DFT results

Compound & Symmetry & Method & a-axis lattice constant [angstrom] & b-axis lattice constant [angstrom] & Cell length c [angstrom] & Crystal density [g/cm3] & Mean nearest-neighbor separation [angstrom] & Shortest interatomic contact [angstrom] \\
\hline
orthorhombic CuGeNO & Pmc2$_1$ & r2SCAN & 3.067 & 6.755 & 5.110 & 5.213 & 1.810 & 1.760 \\